DFT results

With r2SCAN+rVV10, we obtain for one Zn adatom on O/W(110) (θ_O = 0.5 ML, 2×1 order, O in threefold hollows) (non-reacted adsorption configuration) (remark: this method missed its lab check) an adsorption energy relative to the isolated gas-phase atom (positive = exothermic) of 1.13 eV. Calculations on a single Ni adatom on hydroxylated monoclinic HfO2(-111), with 2.3 terminal OH and 2.3 bridging OH per nm² (non-reacted adsorption configuration) with DFT-PBEsol (remark: the same calculation in r2SCAN+rVV10 missed its lab check) yield an adsorption energy relative to the isolated gas-phase atom (positive = exothermic) of 3.42 eV.